First-principles data

crystal & symmetry & functional & remark & calculated largest spacing between adjacent energy levels near the Fermi level [eV] & calculated energy of the lowest unoccupied state relative to the highest occupied state [eV] \\
\hline
BiTe & P-3m1 & CAM-B3LYP & doubtful & 1.549 & 1.549 \\